According to an optimally tuned hybrid (PBE-based, with a spin-orbit correction), Zn3V2O8 (Cmce) has a theoretical E_g^dir − E_g (optimally tuned hybrid) of 0.08 eV.

According to an optimally tuned hybrid (PBE-based, with a spin-orbit correction), kyawthuite (BiSbO4) (C2/c) has a theoretical E_g^dir − E_g (optimally tuned hybrid) of 0.09 eV.

According to an optimally tuned hybrid (PBE-based, with a spin-orbit correction), MgCd3S4 (P-43m) has a theoretical E_g^dir − E_g (optimally tuned hybrid) of 0.00 eV.

At the an optimally tuned hybrid (PBE-based, with a spin-orbit correction) level, sillenite-type Bi12GeO20 shows a theoretical E_g^dir − E_g (optimally tuned hybrid) of 0.26 eV.

According to an optimally tuned hybrid (PBE-based, with a spin-orbit correction), BeZn3O4 (I-42m) has a theoretical E_g^dir − E_g (optimally tuned hybrid) of 0.00 eV.